crystal  space group  case  method  DOS near E_F (about ±0.4 eV) [states/eV per atom]
trigonal HfTaNbC₃  P3m1  Si_C (site 5 of 6), 1/24 substitution  r²SCAN+SOC  0.321